Calculated properties

ordered ReSSe0.5Te0.5 (space group P3m1, #156) | rVV10 | mean density of states in a window of roughly ±0.2 eV centred on E_F: 0.747 states/eV per atom | Hill shear modulus: 24.11 GPa | VRH-averaged elastic modulus E: 62.68 GPa | elastic stiffness coefficient c11: 141.2 GPa | elastic stiffness coefficient c12: 16.94 GPa | elastic stiffness coefficient c13: 31.90 GPa
Mo3TeS8 (space group R-3m, #166) | rVV10 | E_f: -0.40 eV/atom
BaAg2SiSe2Te2 (space group C2) | GGA-PBEsol | mean atomic volume: 27.7 Å³ per atom
B3 zinc monoxide | GW (G0W0@r2SCAN) | calculated VBM–CBM gap: 2.31 eV; vs experimental value: band gap = 3.27 eV (zinc blende)
MgMo2O4 (space group Fd-3m) | r2SCAN+SOC | mean atomic volume: 11.1 Å³ per atom
orthorhombic dicadmium stannate, +2.4% (100) biaxial strain, out-of-plane dimension fixed | HSE | lowest Γ-point phonon frequency excluding acoustic modes (imaginary reported as negative): 54.33 cm-1
ordered ZrS0.5Se0.5Te (space group P3m1, #156) | r2SCAN+D3(BJ) | mean density of states in a window of roughly ±0.4 eV centred on E_F: 0.251 states/eV per atom
ordered AlP0.2As0.8 (space group I-4m2, #119) | GGA-PBEsol | elastic stiffness coefficient c13: 56.63 GPa | elastic stiffness coefficient c33: 111.0 GPa | elastic stiffness coefficient c44: 52.79 GPa | Poisson's ratio (Hill): 0.270 | Vickers hardness H_V from an empirical formula: 6.155 GPa | v_L (polycrystal): 6.115 km/s
AcNaSeTe (space group R3m, #160) | PET-OMat-S (machine-learned potential) | lowest Γ-point phonon frequency excluding acoustic modes (imaginary reported as negative): 77.73 cm-1
Mg5OSe4 (space group I-4m2, #119) | r2SCAN+D3(BJ) | mean atomic volume: 21.7 Å³ per atom
ordered Sn0.25Si0.75 (space group Pmmn, #59), -2.25% (010) biaxial strain, out-of-plane dimension fixed | r²SCAN (remark: without LO-TO splitting) | highest phonon wavenumber at q = 0 (without LO–TO splitting): 519 cm-1
Sn8CoFe3 (space group P422, #89) | HSEsol (remark: doubtful: the cell isn't fully relaxed) | calculated VBM–CBM gap: 0.00 eV
TlLaSe2 (space group R-3m, #166) | PBEsol+U | hole effective mass (harmonic mean over directions): 0.315 m₀
Al2V3Ti3C4 (space group P-3m1, #164) | GGA-PBEsol | mean atomic volume: 11.6 Å³ per atom
FeRuBaS6 (space group P-6m2, #187) | r²SCAN | E_f: -0.66 eV/atom
Zn5MgS3Se3 (space group P3m1, #156) | r²SCAN (remark: doubtful) | lattice thermal conductivity at room temperature, averaged over x, y and z: 11.60 W m-1 K-1 | lattice thermal conductivity κ_L along c at room temperature: 7.988 W m-1 K-1